Calculated properties

scandium aluminum indium nitride Sc₃AlIn₂N₆ (space group C2/m, #12); MACE-MPA-0 (machine-learned potential); Voigt–Reuss–Hill shear modulus 114.8 GPa; aggregate Young's modulus Y (VRH) 285.4 GPa; highest Γ-point phonon frequency of the simulation cell 593.1 cm^-1; energy relative to the composition-weighted average of ScInN₂ and ScAlN₂ in their C2/m forms 21.23 meV atom⁻¹; isotropic Poisson ratio (VRH) 0.243; longitudinal wave velocity of the polycrystalline aggregate 7.671 km s⁻¹
tungsten molybdenum telluride WMoTe₄ (space group P6̄m2, #187); DFT (LDA); Voigt–Reuss–Hill shear modulus 38.67 GPa; aggregate Young's modulus Y (VRH) 90.57 GPa; stiffness matrix element C11 147.0 GPa; stiffness matrix element C12 30.46 GPa
AgCrSeTe (space group R3m, #160); PET-OMat-S (machine-learned potential); Voigt–Reuss–Hill shear modulus 18.81 GPa; aggregate Young's modulus Y (VRH) 50.63 GPa; stiffness matrix element C11 77.02 GPa; stiffness matrix element C12 32.61 GPa; stiffness matrix element C13 42.48 GPa; stiffness matrix element C33 116.1 GPa
Ag-Cu-Al compound AgCuAl (space group P3m1, #156); MACE-MPA-0 (machine-learned potential); Voigt–Reuss–Hill shear modulus 33.99 GPa; aggregate Young's modulus Y (VRH) 90.98 GPa; stiffness matrix element C11 135.3 GPa; stiffness matrix element C12 71.78 GPa; stiffness matrix element C13 63.12 GPa; stiffness matrix element C33 182.4 GPa
In4AlGaPAs5 (space group Cm); SevenNet-l3i5 (machine-learned potential); Voigt–Reuss–Hill shear modulus 25.95 GPa; aggregate Young's modulus Y (VRH) 67.20 GPa; highest Γ-point phonon frequency of the simulation cell 374.5 cm^-1; energy relative to the composition-weighted average of In₄Ga₂PAs₅ and In₄Al₂PAs₅ in their Cm forms -0.624 meV atom⁻¹; isotropic Poisson ratio (VRH) 0.295; theoretical Vickers hardness (H_v, empirical model) 3.919 GPa
zirconium tantalum ruthenium oxide Zr₂TaRuO₈ (space group Imm2, #44); SevenNet-0 (machine-learned potential); Voigt–Reuss–Hill shear modulus 61.69 GPa; aggregate Young's modulus Y (VRH) 167.2 GPa; highest Γ-point phonon frequency of the simulation cell 702.5 cm^-1; isotropic Poisson ratio (VRH) 0.355; longitudinal wave velocity of the polycrystalline aggregate 6.456 km s⁻¹; polycrystalline transverse sound velocity 3.061 km s⁻¹
TiWGe₂Si₂ (space group C2, #5); MACE-MPA-0 (machine-learned potential); Voigt–Reuss–Hill shear modulus 116.3 GPa; aggregate Young's modulus Y (VRH) 285.6 GPa; isotropic Poisson ratio (VRH) 0.228; longitudinal wave velocity of the polycrystalline aggregate 6.337 km s⁻¹; polycrystalline transverse sound velocity 3.763 km s⁻¹; Θ_D (elastic) 507.7 K
Mo2WAl (space group Imm2); PET-MAD-S 1.6 (machine-learned potential); Voigt–Reuss–Hill shear modulus 107.0 GPa; aggregate Young's modulus Y (VRH) 272.9 GPa; highest Γ-point phonon frequency of the simulation cell 361.7 cm^-1; energy relative to the composition-weighted average of Mo₃Al and W₃Al in their Immm forms 3.159 meV atom⁻¹; isotropic Poisson ratio (VRH) 0.276; longitudinal wave velocity of the polycrystalline aggregate 5.666 km s⁻¹
Pd-Ni compound PdNi₅ (space group C2/m, #12); EAM (force field); Voigt–Reuss–Hill shear modulus 69.66 GPa; aggregate Young's modulus Y (VRH) 183.7 GPa
magnesium cadmium oxide MgCdO₂ (space group P4/mmm, #123); rSCAN; Voigt–Reuss–Hill shear modulus 76.46 GPa; aggregate Young's modulus Y (VRH) 197.4 GPa; energy relative to the composition-weighted average of CdO and MgO in their Fm3̄m forms 168.9 meV atom⁻¹; isotropic Poisson ratio (VRH) 0.291; longitudinal wave velocity of the polycrystalline aggregate 6.548 km s⁻¹; polycrystalline transverse sound velocity 3.555 km s⁻¹
MgGeTiSnO₆ (space group R3, #146); DFT-PBE; Voigt–Reuss–Hill shear modulus 56.09 GPa; aggregate Young's modulus Y (VRH) 142.2 GPa; stiffness matrix element C11 231.9 GPa; stiffness matrix element C12 99.74 GPa; stiffness matrix element C13 44.38 GPa; stiffness matrix element C33 133.8 GPa
Au₃PS₃ (space group R3c, #161); PET-MAD-S 1.6 (machine-learned potential); Voigt–Reuss–Hill shear modulus 7.40 GPa; aggregate Young's modulus Y (VRH) 20.57 GPa; stiffness matrix element C11 41.93 GPa; stiffness matrix element C12 26.00 GPa; stiffness matrix element C13 27.83 GPa; stiffness matrix element C33 35.18 GPa